First-principles data

BaSrBiF2(100) (space group I4mm, No. 107), 4.1 Å thick film
functional: HSE06
remark: doubtful: it includes the strain energy of another functional's geometry
surface formation energy: 0.47 J/m^2

InAu7Ge2(100) (space group I4/mmm, No. 139), 4.3 Å thick film
functional: HSE06
remark: doubtful: it includes the strain energy of another functional's geometry
surface formation energy: 0.58 J/m^2

IrGe(110) (space group Pnma, No. 62), 6.0 Å thick film
functional: r²SCAN
surface formation energy: 1.74 J/m^2

CuIrS2(11-20) (space group R-3m, No. 166), 14.3 Å thick film
functional: OFR2
remark: doubtful: it includes the strain energy of another functional's geometry
surface formation energy: 1.07 J/m^2

FrLuSe2(11-20) (space group R-3m, No. 166), 6.2 Å thick film
functional: r²SCAN
surface formation energy: 0.54 J/m^2

YNi2Cu4 (space group I4/mmm), (101) surface, 3.8 Å film
functional: LDA
remark: doubtful: it includes the strain energy of another functional's geometry
surface formation energy: 2.08 J/m^2

In5N2PAs2(100) (space group Imm2, No. 44), 7.8 Å thick film
functional: mBEEF
remark: doubtful: it includes the strain energy of another functional's geometry
surface formation energy: 0.51 J/m^2

Sr3In4Ge2(010) (space group C2/m, No. 12), 4.6 Å thick film
functional: WC
remark: doubtful: it includes the strain energy of another functional's geometry
surface formation energy: 0.79 J/m^2

LiGaO2 (space group I-42d), (110) surface, 4.7 Å film
functional: PBEsol
surface formation energy: 1.31 J/m^2

Ti2CSb (space group P63/mmc), (10-10) surface, 13.9 Å film
functional: MACE-MPA-0 (machine-learned potential)
surface formation energy: 1.91 J/m^2

Sr2PtI(010) (space group P21/m, No. 11), 8.9 Å thick film
functional: PBEsol
surface formation energy: 0.59 J/m^2

ScCoTiSi2(010) (space group C2/m, No. 12), 7.7 Å thick film
functional: GAM
remark: doubtful: it includes the strain energy of another functional's geometry
surface formation energy: 2.57 J/m^2

TaTi2O6(001) (space group P42/mnm, No. 136), 8.9 Å thick film
functional: SevenNet-l3i5 (machine-learned potential)
surface formation energy: 1.13 J/m^2

Nb5Ru(110) (space group P4/mmm, No. 123), 9.1 Å thick film
functional: PBEsol
surface formation energy: 2.53 J/m^2

Hf2TiMoN2(010) (space group Amm2, No. 38), 11.2 Å thick film
functional: r²SCAN
surface formation energy: 2.63 J/m^2

Au3Zn (space group P-6m2), (11-20) surface, 5.8 Å film
functional: HSEsol
remark: doubtful: it includes the strain energy of another functional's geometry
surface formation energy: 1.10 J/m^2